First-principles data

Hf2InC in R3m by r²SCAN → V_zz at the In nucleus -25.5 ×10²¹ V/m², asymmetry parameter η of the In EFG tensor 0.00, magnitude of C_Q(In) 475 MHz, highest nuclear quadrupole resonance frequency of indium 79.2 MHz, V_zz at the C nucleus 0.24 ×10²¹ V/m², asymmetry parameter η of the C EFG tensor 0.00
Cl2H6N2 in Pa-3 by r²SCAN+rVV10 → number of electrons in occupied 2p states per N atom 3.7, DOS-weighted average of E − E_VBM over occupied N 2p states -7.64 eV, number of electrons in occupied 1s states per H atom 0.4, DOS-weighted average of E − E_VBM over occupied H 1s states -7.15 eV, number of electrons in occupied 3p states per Cl atom 5.7, DOS-weighted average of E − E_VBM over occupied Cl 3p states -0.65 eV